First-principles data

## InSb (space group Cmcm, orthorhombic), +3% shear strain between [010] and [100]
PBEsol results
density of states within about 0.4 eV of the Fermi level: 0.385 states/eV per atom
shear stress: 0.860 GPa

## BaCa3Rh6Cu2 (space group R3m, rhombohedral)
HSE06 results
density of states within about 0.4 eV of the Fermi level: 0.633 states/eV per atom

## Nb2V2Pt (space group Pm, monoclinic), Pm order with 55% unlike pairs
r2SCAN results
density of states within about 0.4 eV of the Fermi level: 1.074 states/eV per atom
energy relative to the P2/m order: 7.384 meV/atom

## TiNbNi2Cu (space group Ama2)
r2SCAN results
density of states within about 0.4 eV of the Fermi level: 0.800 states/eV per atom